Computed values

We ran r2SCAN+rVV10 on the reaction OH* + aniline → NHPh* + H2O (surface group's replacement) on silanol-terminated SiO2(101) in the α-cristobalite structure, α_OH = 4.9 OH/nm² (single silanols only) (1.63 nm² surface cell) (remark: not checked against measurements) and found that its activation barrier from the adsorbed state is 1.78 eV, its transition state energy with respect to the isolated reactants is 0.97 eV, its reverse barrier from the adsorbed products is 0.99 eV and its overall energy barrier including desorption (largest rise from any state to a later one) is 1.78 eV.
We ran HSE06-D3(BJ)//r2SCAN+rVV10 on the reaction SiH2Cl* → SiH2* + Cl* (decomposition of an adsorbed fragment; the group's Cl moves to a surface Si atom that is three or more bonds from its site, and its Si atom bonds to a surface Si atom that is bonded to its site) at two neighbouring rebonded atoms at a step's foot (Si-SiH2Cl and Si-Cl) on otherwise clean Si(001)-2×1 with rebonded SB steps (4.73 nm² cell) (remark: r2SCAN+rVV10 missed its lab check on barriers; a bare dimer is flat rather than buckled in some state; its electronic state is in doubt; the steps were kept buckled, though a level form with spins is lower in some methods) and found that its barrier height is 1.09 eV and its reverse activation energy is 1.67 eV.